crystal	system	functional	remark	result
step with initial state cyclo[C(C)CHCHC(CC)CHCH]* and final state CHCHC(CC)CHCHCC* on Ru (0001)	-	harmonic transition-state theory on optB88-vdW//rev-vdW-DF2	the same calculation in rev-vdW-DF2 missed its lab check on barriers	log10 of the forward rate constant in s⁻¹ (200 °C) 0.8; log10 of the forward rate constant in s⁻¹ (300 °C) 3.0; log10 of the forward rate constant in s⁻¹ (400 °C) 4.6; log10 of the backward rate constant in s⁻¹ (300 °C) 7.5
SiI3N(CH3)2(a) → SiI2N(CH3)2(a) + I(a) on the Si-terminated (112) face of the tetragonal polymorph of MoSi2	-	harmonic transition-state theory on r2SCAN+rVV10//rev-vdW-DF2	the same calculation in rev-vdW-DF2 missed its lab check on barriers	log10 of the forward rate constant in s⁻¹ (200 °C) 8.5; log10 of the forward rate constant in s⁻¹ (300 °C) 9.3; log10 of the forward rate constant in s⁻¹ (400 °C) 9.8; log10 of the backward rate constant in s⁻¹ (300 °C, per site at unit coverages) -6.4; log10 of the reaction probability per collision from the gas (300 °C) -0.3
surface reaction HCOO_ads → CO2_ads + H_ads on single-crystal Rh(111)	-	harmonic transition-state theory on r2SCAN+rVV10//rev-vdW-DF2	the same calculation in rev-vdW-DF2 missed its lab check on barriers; the slab's lower magnetic state isn't used	log10 of the forward rate constant in s⁻¹ (200 °C) 6.0; log10 of the forward rate constant in s⁻¹ (300 °C) 7.2; log10 of the forward rate constant in s⁻¹ (400 °C) 8.1; log10 of the backward rate constant in s⁻¹ (300 °C, per site at unit coverages) 6.0
direct dissociation of SiC* to adsorbed C and adsorbed Si over Ir(211)	-	harmonic transition-state theory on optB88-vdW//rev-vdW-DF2	the same calculation in rev-vdW-DF2 missed its lab check on barriers	log10 of the forward rate constant in s⁻¹ (200 °C) 9.9; log10 of the forward rate constant in s⁻¹ (300 °C) 10.5; log10 of the forward rate constant in s⁻¹ (400 °C) 10.9; log10 of the backward rate constant in s⁻¹ (300 °C, per site at unit coverages) 2.8
surface reaction SiH4* + Cl* → SiH3* + HCl* on the Si-terminated NbSi2(10-12) surface	-	harmonic transition-state theory on r2SCAN+rVV10//rev-vdW-DF2	the same calculation in rev-vdW-DF2 missed its lab check on barriers; only an estimate, as no saddle converged	log10 of the forward rate constant in s⁻¹ (200 °C, per site at unit coverages) -1.0; log10 of the forward rate constant in s⁻¹ (300 °C, per site at unit coverages) 1.6; log10 of the forward rate constant in s⁻¹ (400 °C, per site at unit coverages) 3.5; log10 of the backward rate constant in s⁻¹ (300 °C, per site at unit coverages) 10.7
surface reaction CH3N_ads → CH2N_ads + H_ads on NiSi(111), Ni/Si termination	-	harmonic transition-state theory on optB88-vdW//rev-vdW-DF2	the same calculation in rev-vdW-DF2 missed its lab check on barriers	log10 of the forward rate constant in s⁻¹ (200 °C) 2.7; log10 of the forward rate constant in s⁻¹ (300 °C) 4.4; log10 of the forward rate constant in s⁻¹ (400 °C) 5.6; log10 of the backward rate constant in s⁻¹ (300 °C, per site at unit coverages) 2.7
the reaction C2H5* → C2H4* + H* on Co(0001)	-	harmonic transition-state theory on rev-vdW-DF2	this method missed its lab check on barriers	log10 of the forward rate constant in s⁻¹ (200 °C) 11.8; log10 of the forward rate constant in s⁻¹ (300 °C) 11.9; log10 of the forward rate constant in s⁻¹ (400 °C) 12.1; log10 of the backward rate constant in s⁻¹ (300 °C, per site at unit coverages) 8.4
reaction Al(C2H5)* → Al* + C2H5* on Al-terminated RuAl(100)	-	harmonic transition-state theory on rev-vdW-DF2	this method missed its lab check on barriers	log10 of the forward rate constant in s⁻¹ (200 °C) 10.9; log10 of the forward rate constant in s⁻¹ (300 °C) 11.1; log10 of the forward rate constant in s⁻¹ (400 °C) 11.3; log10 of the backward rate constant in s⁻¹ (300 °C, per site at unit coverages) 9.2
decomposition of adsorbed Mo(HCl)(NH2) to adsorbed Mo(NH2) and HCl over the Mo/N-terminated (001) surface of β-Mo2N	-	harmonic transition-state theory on RPBE//rev-vdW-DF2	only an estimate, as no saddle converged; further bonds break past the saddle	log10 of the forward rate constant in s⁻¹ (200 °C) 10.9; log10 of the forward rate constant in s⁻¹ (300 °C) 11.5; log10 of the forward rate constant in s⁻¹ (400 °C) 11.8; log10 of the backward rate constant in s⁻¹ (300 °C, per site at unit coverages) 13.1
the reaction MoO2(CH3)Cl* + H* → MoO2Cl* + CH4* on Mo(111)	-	harmonic transition-state theory on optB88-vdW//rev-vdW-DF2	the same calculation in rev-vdW-DF2 missed its lab check on barriers	log10 of the forward rate constant in s⁻¹ (200 °C, per site at unit coverages) 4.0; log10 of the forward rate constant in s⁻¹ (300 °C, per site at unit coverages) 5.8; log10 of the forward rate constant in s⁻¹ (400 °C, per site at unit coverages) 7.0; log10 of the backward rate constant in s⁻¹ (300 °C, per site at unit coverages) 4.2
the reaction Al(CH3CH(CH2)CH3)2* + RhCl3* → Al(CH3CH(CH2)CH3)2Cl* + RhCl2* on Al/Rh-terminated RhAl(110)	-	harmonic transition-state theory on RPBE//rev-vdW-DF2	-	log10 of the forward rate constant in s⁻¹ (200 °C, per site at unit coverages) 9.2; log10 of the forward rate constant in s⁻¹ (300 °C, per site at unit coverages) 9.9; log10 of the forward rate constant in s⁻¹ (400 °C, per site at unit coverages) 10.4
CH3C(CH)NCCH2(ads) → CH3CCH(ads) + CH2CN(ads) on CoSi2(111) with Si termination	-	harmonic transition-state theory on optB88-vdW//rev-vdW-DF2	the same calculation in rev-vdW-DF2 missed its lab check on barriers	log10 of the forward rate constant in s⁻¹ (200 °C) 0.6; log10 of the forward rate constant in s⁻¹ (300 °C) 2.7; log10 of the forward rate constant in s⁻¹ (400 °C) 4.2; log10 of the backward rate constant in s⁻¹ (300 °C, per site at unit coverages) 3.2
surface step CHCHCHCHC* + O* → CHCCHCHC* + OH* on the (111) face of nickel	-	harmonic transition-state theory on optB88-vdW//rev-vdW-DF2	the same calculation in rev-vdW-DF2 missed its lab check on barriers; a much lower path may exist	log10 of the forward rate constant in s⁻¹ (200 °C, per site at unit coverages) -0.8; log10 of the forward rate constant in s⁻¹ (300 °C, per site at unit coverages) 1.7; log10 of the forward rate constant in s⁻¹ (400 °C, per site at unit coverages) 3.5; log10 of the backward rate constant in s⁻¹ (300 °C, per site at unit coverages) 0.5
surface reaction CH3CHCH_ads → CH2CHCH_ads + H_ads on single-crystal Cu(111)	-	harmonic transition-state theory on r2SCAN+rVV10//rev-vdW-DF2	the same calculation in rev-vdW-DF2 missed its lab check on barriers	log10 of the forward rate constant in s⁻¹ (200 °C) 2.3; log10 of the forward rate constant in s⁻¹ (300 °C) 4.1; log10 of the forward rate constant in s⁻¹ (400 °C) 5.3; log10 of the backward rate constant in s⁻¹ (300 °C, per site at unit coverages) 6.1
the reaction Co(C2H4)Cl* → CoCl* + C2H4* on Al/Co-terminated CoAl(110)	-	harmonic transition-state theory on r2SCAN+rVV10//rev-vdW-DF2	the same calculation in rev-vdW-DF2 missed its lab check on barriers; the energy of spin polarization is rev-vdW-DF2's; may be too high, as its change with spin is borrowed; the slab's lower magnetic state isn't used	log10 of the forward rate constant in s⁻¹ (200 °C) 6.7; log10 of the forward rate constant in s⁻¹ (300 °C) 8.0; log10 of the forward rate constant in s⁻¹ (400 °C) 8.8
the reaction Al(N(CH3)2)I* → AlI* + N(CH3)2* on Al-terminated Al3Ti(110)	-	harmonic transition-state theory on RPBE//rev-vdW-DF2	-	log10 of the forward rate constant in s⁻¹ (200 °C) 3.8; log10 of the forward rate constant in s⁻¹ (300 °C) 5.5; log10 of the forward rate constant in s⁻¹ (400 °C) 6.7; log10 of the backward rate constant in s⁻¹ (300 °C, per site at unit coverages) 8.4
PF2_ads → PF_ads + F_ads on silicon-terminated NiSi2(111)	-	harmonic transition-state theory on r2SCAN+rVV10//rev-vdW-DF2	the same calculation in rev-vdW-DF2 missed its lab check on barriers	log10 of the forward rate constant in s⁻¹ (200 °C) 3.8; log10 of the forward rate constant in s⁻¹ (300 °C) 5.3; log10 of the forward rate constant in s⁻¹ (400 °C) 6.4; log10 of the backward rate constant in s⁻¹ (300 °C, per site at unit coverages) -3.5
reaction AlH3(N(CH3)3)* → AlH3* + N(CH3)3* on Al-terminated θ-CuAl2(001) precovered with 2.2 dmap per nm²	1.83 nm² cell, dmap: 1-dimethylamino-2-propoxide	harmonic transition-state theory on RPBE//rev-vdW-DF2	the surface itself rearranges; no saddle, and the path may rise further; may be too fast, as any rise to the separated fragments isn't counted; the reactant is unbound in this method, so this means little	log10 of the forward rate constant in s⁻¹ (200 °C) 13.0; log10 of the forward rate constant in s⁻¹ (300 °C) 13.1; log10 of the forward rate constant in s⁻¹ (400 °C) 13.1
dissociation of adsorbed AlI into adsorbed Al and adsorbed I on Al/Sc-terminated Al3Sc(111)	-	harmonic transition-state theory on optB88-vdW//rev-vdW-DF2	the same calculation in rev-vdW-DF2 missed its lab check on barriers	log10 of the forward rate constant in s⁻¹ (200 °C) 12.4; log10 of the forward rate constant in s⁻¹ (300 °C) 12.4; log10 of the forward rate constant in s⁻¹ (400 °C) 12.4; log10 of the backward rate constant in s⁻¹ (300 °C, per site at unit coverages) 10.1; log10 of the reaction probability per collision from the gas (300 °C) 0.0
Al(CH3)2F* → Al(CH3)F* + CH3* on the Al-terminated γ-TiAl (110) surface	-	harmonic transition-state theory on rev-vdW-DF2	this method missed its lab check on barriers	log10 of the forward rate constant in s⁻¹ (200 °C) 12.0; log10 of the forward rate constant in s⁻¹ (300 °C) 12.2; log10 of the forward rate constant in s⁻¹ (400 °C) 12.3; log10 of the backward rate constant in s⁻¹ (300 °C, per site at unit coverages) 10.9; log10 of the reaction probability per collision from the gas (300 °C) 0.0
cleavage of fluorine from surface-bound SiF2I, with SiFI and F both staying adsorbed, on C54-TiSi2(111) terminated by silicon	-	harmonic transition-state theory on r2SCAN+rVV10//rev-vdW-DF2	the same calculation in rev-vdW-DF2 missed its lab check on barriers	log10 of the forward rate constant in s⁻¹ (200 °C) 6.6; log10 of the forward rate constant in s⁻¹ (300 °C) 7.7; log10 of the forward rate constant in s⁻¹ (400 °C) 8.4; log10 of the backward rate constant in s⁻¹ (300 °C, per site at unit coverages) 11.2